Within r2SCAN on HSE06 geometries, Sn on Zr's site in monoclinic ZrO2 in P21/c (charge +1, spin 1/2, about C1 symmetry, nucleus: Zr with 7 O at 2.05 to 2.27 Å, 2.27 Å from the atom with the most spin) (remark: the isotropic part is numerically unsure by about 3 MHz; the isotropic part lacks core polarization; in a test radical the isotropic part was over 25% off the all-electron value) is found to have an isotropic component of the ⁹¹Zr hyperfine tensor of 7.60 MHz.